Calculated properties

According to HSE06, K2Te5 [C2/m] has a theoretical smallest direct gap of 0.988 eV.

At the HSE06+BSE level, α-RbN3 shows an electron–hole binding energy of the lowest direct excitonic state of 3.468 eV and an optical gap (lowest bright exciton) of 4.697 eV.

According to PBEsol, Mg3Hf2ZrNi6 [Immm] has a volume of 14.5 Å³/atom.

According to r2SCAN, RuNi3Si8 [Pm-3m] (+2.4% biaxial strain in the (001) plane) has a volume of 13.7 Å³/atom.

At the r2SCAN+D3(BJ) level, PtSnTe3S [P3m1] shows a lattice parameter a of 4.003 Å, a c of 11.35 Å, a density of 7.687 g/cc, an average nearest-neighbour interatomic distance of 2.728 Å, a minimum first-shell coordination distance d_min of S of 2.703 Å and a maximum distance from S to its first-shell neighbors of 2.703 Å.

At the HSE06 level, HfVInN [P-3m1] shows an E_f of -0.87 eV per atom.

According to r2SCAN, BaFeSeO6 [P312] (remark: doubtful) has a softest optical mode frequency at q = 0 (negative if unstable) of 94.95 cm-1.

According to MN12-SX, SrO [P63/mmc] has a theoretical energy band gap of 4.16 eV. Experiment gives SrO (Fm-3m) a band gap of 5.8 eV.

According to r2SCAN, ZrRuN [P4/nmm] (remark: without LO-TO splitting) has a top zone-centre optical mode of 613 cm-1.

At the PBEsol level, LuAlWO6 [P312] shows a static dielectric constant κ of 23.7.

According to PET-OMat-S (machine-learned potential), In4BP5 [R3m] has a G_Hill of 21.96 GPa, a polycrystalline Young's modulus (Hill) of 59.16 GPa, a single-crystal elastic constant C11 of 82.76 GPa, a single-crystal elastic constant C12 of 60.44 GPa, a single-crystal elastic constant C13 of 38.79 GPa and a single-crystal elastic constant C33 of 145.3 GPa.

At the PET-MAD-S 1.6+D3(BJ) (machine-learned potential) level, CsRbKBi [F-43m] shows an E_f of -0.55 eV per atom.